First-principles data

formula  system  method  remark  log10(R_Cu(111)/R_SiO2) for uptake at 150 °C  log10(R_Cu(111)/R_SiO2) for uptake at 250 °C  log10(R_Cu(111)/R_SiO2) for uptake at 350 °C
bare Cu(111) versus amorphous SiO2 with 4.1 OH per nm²  initial uptake of HfI4 after the inhibitor bis(dimethylamino)dimethylsilane (100 Pa; a layer with a one-molecule gap in each cell wherever it stays), precursor at 10 Pa  transition-state theory on r²SCAN+rVV10 (no better than guessing on published processes)  this method missed its lab check on sticking probabilities; first steps on ideal surfaces, not a film's selectivity; one patch of a glass that a learned potential made; the reference surface relaxed to a lower form; the slab has a lower form; this approach missed its lab check on selectivity; uptake on Cu(111) may be too high; uptake on SiO2 may be too high  2.1  2.8  3.1